Mg₃Ag₃Zn₂ in Immm, no. 71 by r²SCAN => states at the Fermi level 0.23 per eV per atom
Pt3GaSi2 in P21/m by r²SCAN => states at the Fermi level 0.22 per eV per atom
Sr2Au9Zn3 in C222 by r²SCAN => states at the Fermi level 0.25 per eV per atom
Sr₆NiPt in P3̄1c, no. 163 by r²SCAN => states at the Fermi level 0.63 per eV per atom
Y₃Ga₄Al₂ in C2/m, no. 12 by r²SCAN => states at the Fermi level 0.36 per eV per atom
YZr₂Sn in Cmcm, no. 63 by r²SCAN => states at the Fermi level 0.48 per eV per atom
SrY₂Mg in P4mm, no. 99 by r²SCAN => states at the Fermi level 0.94 per eV per atom
LaYTe6 in Amm2 by r2SCAN+rVV10 => states at the Fermi level 0.20 per eV per atom
ScIrPtGa in Pmmm, no. 47 by r²SCAN => states at the Fermi level 0.40 per eV per atom
La₂Ni₄Ga₃ in Cmce, no. 64 by r²SCAN => states at the Fermi level 0.71 per eV per atom
BaPt₂As₂ in P2₁/m, no. 11 by r²SCAN => states at the Fermi level 0.56 per eV per atom
VTeS in C2/m by r2SCAN+rVV10 => states at the Fermi level 0.40 per eV per atom